Simulation summary

Crystal & Symmetry & Case & Method & Result \\
\hline
tetragonal Mo$_{5}$Si$_{3}$ & I4/mcm & W$_{5}$Si$_{3}$-type crystal, [001] shear loading on (110), cell otherwise free to relax & r²SCAN & lowest q = 0 optic-mode frequency at shear strain γ = 21% (negative for an unstable mode) 2.33 THz \\
cubic RhAl & Pm$\bar{3}$m & under [111] uniaxial tensile stress & r²SCAN & lowest phonon frequency at 10% tensile strain (small-supercell wavevectors, translational modes excluded, negative if imaginary) 3.13 THz; lowest phonon frequency at 15% tensile strain (small-supercell wavevectors, translational modes excluded, negative if imaginary) 1.49 THz \\